Calculated properties

Crystal, Symmetry, Case, Theory, Remark, Result, measured
Ga2PAs, F-43m, -, LDA, -, computed smallest direct gap 0.908 eV, "GaP0.5As0.5 (alloy, F-43m): smallest direct gap 2.04 eV (polycrystal, 1e+17 carriers per cm³, 300 K, electroreflectance)"
NiPtAgAl, P4mm, -, SevenNet-l3i5 (machine-learned potential), doubtful: it relaxed to a cell whose proportions differ from the given one's by over 8%, formation enthalpy -0.2 eV per atom, -
Ba₂TiSnO₆, "Fm3̄m, #225", under an applied pressure of 3 GPa, r2SCAN+rVV10, -, atomic volume 13 Å3/atom, -
Ni₇Si₄, "P6̄m2, #187", -, PBEsol, -, lowest zone-centre optic mode frequency (negative when imaginary) 66.01 cm^-1, -
rock-salt potassium bromide, -, -, PBEsol, -, compression modulus 16 GPa, "bulk modulus 14.8 GPa (NaCl structure, 298 K, adiabatic)"
NiCd₃, "Pm3̄m, #221", -, PBE, -, compression modulus 98 GPa, -
GaAlN₂, "P3m1, #156", -0.5% biaxial strain parallel to (0001), PBEsol, -, unit-cell parameter a 3.130 angstrom; c-axis lattice parameter 5.109 angstrom; density 4.777 g/cc; mean nearest-neighbour distance 1.905 angstrom; shortest bond length from Al to its first coordination sphere 1.897 angstrom; distance from Al to its farthest first-shell neighbor 1.899 angstrom, -
SnSi4C5, P3m1, "+1.6% biaxial strain in the (0001) plane, other dimensions held", PET-OMAD-S (machine-learned potential), without LO-TO splitting, highest phonon wavenumber at q = 0 (without LO–TO splitting) 875 cm^-1, -
Zn4S3Se, Pm, +1.5% uniaxial strain along [001], LDA, -, m_h* (harmonic average over directions) 0.390 m_e; strain-induced change in total energy 1.140 meV atom⁻¹; uniaxial tensile stress (negative in compression) 1.301 GPa, -
Sr₂HfSnO₆, "I4/m, #87", -, r2SCAN, doubtful: it includes the strain energy of another functional's geometry, ΔE relative to P4/mmm -31.93 meV atom⁻¹, -
In₃Na₅O₄, "Cm, #8", -, PBEsol, -, formation enthalpy -0.9 eV per atom, -
TaW2N3, Cm, -, r2SCAN, -, formation enthalpy -0.6 eV per atom, -